## montroydite (HgO) in No. 62, uniaxially strained by -1.5% along [100]
r2SCAN+rVV10 results
m$_{e}$*: 1.02 m_e

## C$_{2}$H$_{6}$Hg in No. 14
HSE06+D3 results
m$_{e}$*: 0.97 m_e

## BaSrYSbO$_{6}$ in No. 82
r2SCAN meta-GGA results
m$_{e}$*: 0.43 m_e

## FeBiTe in No. 14, constrained to the FeSbTe lattice
r2SCAN meta-GGA results
remark: doubtful
m$_{e}$*: 2.17 m_e

## Ag$_{2}$VPO$_{6}$ in No. 12, under biaxial strain of +2% in the (100) plane
GLLB-SC results
m$_{e}$*: 4.85 m_e

## Li$_{2}$CsICl$_{2}$ in No. 121
HSE06 hybrid DFT results
m$_{e}$*: 0.40 m_e

## PbZn$_{4}$S$_{3}$Se$_{2}$ in No. 160
LAK results
m$_{e}$*: 1.07 m_e

## Lu$_{2}$ScAlO$_{6}$ in No. 12, uniaxially strained by -1.5% along [010]
r2SCAN meta-GGA results
m$_{e}$*: 0.64 m_e